Hf5Si3 (#193), point defect Zr_Hf (15-fold site), 5% Zr doping
functional: DFT (PBEsol)
density of states within about 0.4 eV of the Fermi energy: 0.485 states/eV per atom

Cu2NiSn4(10-11) surface (#166), 10.8 Å slab
functional: DFT-LDA
work function: 4.36 eV

CoO6ReSr2 (#14)
functional: WC
remark: not the ground state
largest atomic spin magnetic moment: 2.314 μB

NaLi2Rh3S6 (R-3)
functional: HSE12s
speed of sound (longitudinal, polycrystalline): 5.407 km/s
isotropic aggregate VS: 3.010 km/s
Debye temperature from elastic constants: 393.4 K

NiAs-type SeTi(11-20) surface, 5.0 Å slab
functional: DFT (PBEsol)
surface energy σ: 1.17 J/m^2

AgISe3 (#53), point defect Br_Se (3-fold site), 1-in-24 replacement
functional: DFT-LDA
remark: doubtful: it includes the strain energy of another functional's geometry
energy of substitution: 0.63 eV

Ca4GeP (#123), point defect Cd_Ca, 1-in-16 replacement
functional: r²SCAN+SOC
remark: doubtful: it includes the strain energy of another functional's geometry
energy of substitution: 1.21 eV

InGaCrAlO6 (R3)
functional: HSE06 hybrid DFT
remark: doubtful: it includes the strain energy of another functional's geometry
ΔE_mix vs. R3 In2CrAlO6 and R3 Ga2CrAlO6: 16.91 meV/atom